Calculations on cubic pyrochlore Ca2Ta2O7 with RPBE (remark: doubtful: it includes the strain energy of another functional's geometry) yield a ΔHf of -2.97 eV/atom.
Calculations on Cd1 Mn2 Ni4 Si1 (R-3m) with optB88-vdW (remark: doubtful: it includes the strain energy of another functional's geometry) yield a ΔHf of -0.12 eV/atom.
Calculations on Al2 Ni3 O8 Ti1 (Pmc21) with PBE+U yield a ΔHf of -2.41 eV/atom.
Calculations on ordered W0.6Mo0.4Si2 (C2/m) with PET-OMat-S (machine-learned potential) yield a ΔHf of -0.39 eV/atom.
Calculations on Cd1 In2 O6 Sn1 (P-6m2) with MACE-MPA-0 (machine-learned potential) yield a ΔHf of -1.44 eV/atom.
Calculations on Ge1 O6 Zr2 (I4/mmm) with DFT-r2SCAN yield a ΔHf of -2.79 eV/atom.
With MACE-MPA-0+D3(BJ) (machine-learned potential), we obtain for Ca2 O6 Sn1 Ti1 (P4mm) a ΔHf of -2.84 eV/atom.
Calculations on Cs2SnI6 (Fm-3m) with PET-OMat-S (machine-learned potential) yield a ΔHf of -1.06 eV/atom.
With PET-OMat-S (machine-learned potential), we obtain for Cd5 S1 Se5 Zn1 (Pm) a ΔHf of -0.63 eV/atom.
With DFT-PBEsol, we obtain for Nb1 S4 Sb1 (Cmmm) a ΔHf of -0.49 eV/atom.
Calculations on TiWC (P3m1) with PET-OMat-S (machine-learned potential) yield a ΔHf of -0.50 eV/atom.
Calculations on Ge1 Pd1 Ru1 (P4/nmm) with DFT (LDA) (remark: doubtful: it includes the strain energy of another functional's geometry) yield a ΔHf of -0.10 eV/atom.